Simulation summary

SnGe2Te2Se (space group P1) by LDA (remark: doubtful: the gap is so narrow that the bands may be inverted) -> m$_e$* 0.20 m0
Hg$_4$TeSe$_3$ (space group P-43m) by PET-OMat-S+D3(BJ) (machine-learned potential) -> formation energy from the elements -0.13 eV/atom
HfWO$_4$ (010) (space group Pmmm), 17.1 Å thick film by MACE-MPA-0 (machine-learned potential) -> surface energy γ 0.95 J m⁻²
ZrSnSe$_2$S$_2$ (space group P2/m), isolated sheet, N = 2 layers by PBE+D3(BJ) -> D(E) averaged from about 0.2 eV below to about 0.2 eV above E$_F$ 0.172 states/eV per atom
molybdenum mononitride, slab model of the (11-20) surface, ≈7 Å thick, Mo → Nb substitution at the outermost Mo sites by PBE -> electron work function 4.03 eV
rock-salt tantalum(IV) carbide, nitrogen dopant on a carbon site (N$_\text{C}$), 1-in-16 replacement by PBEsol -> unit cell dimension a 4.437 Å, ⟨d⟩ from the doped site to its 6 NNs 2.277 Å, volume change per atom -0.185 %
beta-trisilicon tetranitride (space group P6$_3$/m) by PBEsol+D3(BJ) -> theoretical lowest direct bandgap 4.308 eV; vs experiment: Si3N4 (γ, spinel, Fd-3m): band gap = 5.05 eV (direct)
CuPt-ordered InGaP2 (space group R3m), (11-20) surface, 4.1 Å film by PBE0@PBE -> theoretical lowest direct bandgap 3.445 eV; vs experiment: bulk Ga0.5In0.5P (CuPt-ordered, R3m): band gap = 1.85 eV (298 K, ordered alloy, smallest gap observed)
boron nitride (110) (space group F-43m), 19.1 Å thick film by r2SCAN (remark: doubtful: it includes the strain energy of another functional's geometry) -> surface energy γ 2.97 J m⁻²
LaAgHf2O6 (space group Pmn21), Cl substituting for O (site 3 of 4), 1 in 24 by r2SCAN+D3(BJ)-ATM (remark: doubtful: it includes the strain energy of another functional's geometry) -> substitution energy E$_{sub}$ 4.72 eV
M'-yttrium orthotantalate (010) (space group P2/c), 10.8 Å thick film by PW91 -> surface energy γ 0.68 J m⁻²
Hf$_5$C$_2$N$_3$ (space group C2/m), oxygen dopant on a carbon site (O$_\text{C}$), 1-in-6 replacement by PBE -> D(E) averaged from about 0.4 eV below to about 0.4 eV above E$_F$ 0.244 states/eV per atom
IrAl, slab model of the (110) surface, film thickness ~11 Å by MS2 -> electron work function 5.15 eV
SrFe$_2$O$_3$ (100) (space group Cmmm), 7.7 Å thick film by PBEsol -> net magnetization 1.00 Bohr magnetons per atom
ZrTiNbN$_3$ (010) (space group Imm2), 8.8 Å thick film by PBEsol -> ⟨d$_{NN}$⟩ 2.127 Å, film thickness (nucleus to nucleus) 6.783 Å, shortest interatomic distance 2.071 Å
GaAl$_3$N$_4$ (space group Pm), carbon dopant on a nitrogen site (C$_\text{N}$) (site 2 of 4), 1-in-16 replacement by r2SCAN -> unit cell dimension a 5.039 Å, b-axis lattice constant 3.143 Å, lattice parameter c 5.433 Å, ⟨d⟩ from the doped site to its 4 NNs 1.965 Å, volume change per atom 1.022 %